hexagonal CsPZn in P-6m2 (uniaxial strain ∥ [1-100]: -1.6%) was studied in PBEsol+D3(BJ), where its harmonic mean of the directional hole effective masses equals 0.264 m₀, its energy difference ΔE with respect to the unstrained lattice equals 2.062 meV/atom and its σ (uniaxial, tension positive) equals -1.563 GPa.
Within LDA, monoclinic C<sub>7</sub>H<sub>5</sub>P in Pc is found to have a computed band gap E<sub>g</sub> of 2.95 eV.
Within revM06, monoclinic Cd<sub>3</sub>SeTe<sub>4</sub>Zn<sub>2</sub> in Cm (at 3 GPa) is found to have a computed lowest direct bandgap of 3.136 eV.
trigonal Al<sub>3</sub>Ga<sub>5</sub>Se<sub>7</sub>Te in P3m1 (biaxial ε<sub>∥</sub> = -1.5%, (0001) plane) was studied in PET-OMat-S+D3(BJ) (machine-learned potential), where its energy difference ΔE with respect to the unstrained lattice equals 3.864 meV/atom and its average in-plane stress (tensile positive) equals -1.696 GPa.